Computed values

ditantalum nitride (Ta2N) (P-31m), solute Os atoms, element-rich limits at μi = μi(pure element) or where a vacancy formation energy reaches zero, other compounds neglected by r2SCAN (remark: this method missed its lab check) -> equilibrium Ea for Ta-vacancy-assisted diffusion from the ground-state site, Ta-rich 5.32 eV, N-rich equilibrium activation enthalpy of diffusion via V_Ta, with its most stable site as the zero of energy 3.78 eV